Simulation summary

SnGe2Si7C2 (Cm) | PBEsol (remark: doubtful: the cell and its end members may not have kept one structure) | ΔH_mix relative to Ge3Si7C2 (Cm) and Sn3Si7C2 (Cm) 27.07 meV per atom